First-principles data

## Li2Lu2Cu2P3 in R-3m
r²SCAN results
formation enthalpy: -1.00 eV/atom

## monoclinic AgOF in P2₁/c
r²SCAN+D4 results
volume: 13.2 A^3/atom